A neutral O monovacancy (V<sub>O</sub>) (next to 3 Cu and 1 Mg) in Cu<sub>2</sub>MgO<sub>4</sub> (space group Imma) (28-atom cell, from the pure elements) was studied in SevenNet-l3i5 (machine-learned potential), where its energy of formation equals 0.0 eV.

A neutral Cu-on-Pt antisite in PtCu2Al (space group P4/mmm) (32-atom cell, from the pure elements) was studied in PBEsol, where its energy of formation equals 1.3 eV.

A neutral Pt monovacancy (V<sub>Pt</sub>) in NiPt<sub>3</sub>Co<sub>2</sub> (space group P-3) (36-atom cell, from the pure elements) was studied in PBEsol, where its energy of formation equals 1.8 eV.

A neutral H interstitial in BaZrSiO5 (space group C2/c) (32-atom cell, from the pure elements) was studied in PBEsol, where its energy of formation equals 2.4 eV.